1. diffusion of the substitutional Ge–Ru-vacancy pair along the Σ3 (111)[1-10] STGB of CsCl-type RuAl: RPBE (remark: not checked against measurements) segregation energy referenced to the identical defect in bulk RuAl (negative values favor segregation) -1.40 eV